Calculated properties

At the r2SCAN level, NbPdZn (Cmcm, orthorhombic) shows a shear modulus of 62.6 GPa, a Young's modulus of 166 GPa, a Poisson ratio of 0.33, a density of 9.56 g/cm³, a hydrostatic bulk modulus of 163 GPa and a universal anisotropy index of 1.2.